r2SCAN ΔSCF gives the Nb_{Hf}-Fᵢ associate in monoclinic hafnia (P2₁/c) (charge 0, atom: O with 1 Nb at 1.95 Å and 2 Hf at 2.11 to 2.15 Å, 1.9 Å from the defect) (remark: such values missed their lab check) an O 1s core-level shift relative to the same site in the perfect crystal of 0.33 eV, a ΔEB(O 1s) relative to the perfect-crystal O site average of 0.09 eV, an O 1s initial-state CLS vs. the equivalent site in defect-free bulk of 0.55 eV and a ΔEB(O 1s) due to final-state effects (vs. the same site in the pristine host) of -0.22 eV.